Calculated properties

At the r²SCAN+rVV10 level, the band of the Si-O stretch of OH bonded to Si (the lower in wavenumber of 2 such; one mode per cell) at the reacting site after the step O-SiMe3* + SiH(NMe2)3 → O-SiH(NMe2)2* + SiMe3(NMe2) (earlier: SiMe3(NMe2) binds at O-H and loses NMe2 as HNMe2) on (101)-oriented alpha-cristobalite SiO<sub>2</sub> with 4.9 Q3 Si-OH surface sites per nm² (1.6 nm² cell) (remark: the product may have lower forms) shows a mean length of the stretching bonds of 1.631 Å and a Cartesian force constant between the bond's two atoms (along the bond) of 25.7 eV/Å².